compound  case  measured  method  calculated band gap [eV]
orthorhombic AIS  (100) facet, 10.5 Å thick layer  bulk AgInS2 (orthorhombic, Pna21): band gap 1.96 eV (single crystal)  HSE06@PBE  1.87